Computed values

Calculations on rhombohedral ordered Mg0.5Zn0.5S0.75Se0.25 (R3m) (keeping the Cd2Zn2S3Se lattice) with HSE06 yield a computed smallest valence-to-conduction band gap at the same k-point of 2.658 eV.
Calculations on cubic intermetallic CaSrAgGa (F-43m) with r2SCAN yield an E_f of -0.32 eV atom⁻¹.